| compound | case | functional | remark | M<sub>tot</sub> (spin) [μ_B] |
|---|---|---|---|---|
| one F atom on freestanding h-BN monolayer with a Stone–Thrower–Wales defect | the relaxed defect's two sides differ, and one is called the upper, at the transition state for passing through | rev-vdW-DF2 on r2SCAN+rVV10 geometries | bonds of the sheet break open; the atom heals the defect | 1 |